Computed values

| Compound | Space group | System | Method | Substitution energy [eV] |
|---|---|---|---|---|
| Zr7Hf2 | P-62m | tantalum substituting for zirconium (Ta_Zr) (11-fold site), 1/21 substitution | PBEsol | 0.58 |
| GeBrAt | P3m1 | Se substituting for At, 1 in 9 | rev-vdW-DF2 | 1.00 |
| Ir3Ru | C2/m | indium substituting for iridium (In_Ir) (site 3 of 3), 1/24 substitution | r2SCAN | 0.51 |
| Fe13Ge3 | Pm-3m | lithium substituting for iron (Li_Fe) (site 2 of 4), 1/26 substitution | r2SCAN | 1.36 |